Calculated properties

Compound	Space group	Case	Theory	Remark	γ<sub>surf</sub> [J m⁻²]
Pb3GeTe4	P4/mmm	(211) surface	r2SCAN+rVV10	perhaps lowered by a distortion	0.35
LiPd<sub>2</sub>Sb<sub>2</sub>	No. 12	(111) slab	r2SCAN	-	0.41
ZnInAlS<sub>4</sub>	No. 82	(121) slab	r2SCAN+rVV10	may be polar	0.78
YZnAsO	No. 129	(001) slab	r2SCAN+rVV10	-	1.05
B11 TiAg	No. 129	(001) slab	r2SCAN	-	0.96
ScNb<sub>2</sub>O<sub>6</sub>	No. 136	(110) slab	r2SCAN	-	0.65
ThNiAl	No. 189	(21-31) slab, no spin	r2SCAN	-	1.56
ordered Mg<sub>0.6</sub>Hg<sub>0.4</sub>Se	No. 5	(20-1) slab	r2SCAN+rVV10	-	0.57
Mn3Fe9Co	P1	(01-2) surface	r2SCAN	-	2.38
PbGeS<sub>2</sub>	No. 26	(001) slab	r2SCAN+rVV10	may be polar	0.49
Fe<sub>3</sub>GaAl<sub>2</sub>	No. 194	(11-22) slab	r2SCAN	-	1.68
B20 NiSi	No. 198	(100) slab, no spin	r2SCAN	-	0.86
Zr<sub>4</sub>Zn<sub>2</sub>S	No. 12	(20-1) slab	r2SCAN	-	1.63
HfTaSe4	C2/m	(100) surface	vdW-DF-cx	-	0.20
Y<sub>2</sub>Pt<sub>3</sub>Cu	No. 166	(02-21) slab	r2SCAN	-	1.59
YPt<sub>2</sub>In	No. 194	(10-16) slab	r2SCAN	-	1.32
VS<sub>2</sub>Cl<sub>2</sub>	No. 2	(01-1) slab	r2SCAN+D4	-	0.21
Ba<sub>2</sub>MgAl<sub>7</sub>	No. 21	(311) slab	r2SCAN+rVV10	-	0.99
Th<sub>3</sub>Cu<sub>4</sub>P<sub>4</sub>O<sub>2</sub>	No. 139	(001) slab	r2SCAN	-	1.16
ZnTi<sub>4</sub>N<sub>3</sub>	No. 194	(10-12) slab	r2SCAN	-	1.97
AsTeSe<sub>4</sub>	No. 12	(110) slab	r2SCAN+D4	-	0.20
La2Pd3Al2	Cmcm	(021) surface	r2SCAN	-	1.23
FeCoB	No. 69	(110) slab	r2SCAN	-	2.64
Ta<sub>4</sub>Ir	No. 87	(210) slab	r2SCAN	-	2.76
ScSn<sub>2</sub>	No. 141	(114) slab	r2SCAN	-	0.85
Rb<sub>3</sub>SnBr<sub>6</sub>	No. 148	(01-12) slab	r2SCAN	-	0.10
Mg<sub>3</sub>HfRh<sub>4</sub>	No. 123	(100) slab	r2SCAN	-	1.87
Ca<sub>3</sub>Mg<sub>7</sub>Pt<sub>4</sub>	No. 12	(40-1) slab	r2SCAN	-	0.89
gamma-FeSi<sub>2</sub>	-	(111) slab	r2SCAN	-	1.48
MgCdSi<sub>2</sub>As<sub>4</sub>	No. 82	(102) slab	r2SCAN+rVV10	-	0.84
Y2CuS	Cmcm	(010) surface	r2SCAN	-	0.74
Be<sub>8</sub>Sn<sub>8</sub>SbAs<sub>12</sub>P<sub>3</sub>	No. 5	(110) slab	r2SCAN	may be polar	0.88